According to HSE06, Te substituting for As (next to 2 Hf, 4 Pd and 1 Ti) in Hf2TiPd4As4 [Pm] (1 in 16) has a substitutional energy of 0.4 eV.